Computed values

| Compound | Case | Method | Final-state length of the newly formed O–H bond [Å] |
|---|---|---|---|
| α-cristobalite SiO2(101) with 4.9 single silanols per nm² | etch step (*O)SiF(CH3)2 + HCl(g) → *OH + SiClF(CH3)2(g) (HCl breaking the last Si-O back bond), 1.63 nm² cell | r2SCAN+rVV10 | 0.97 |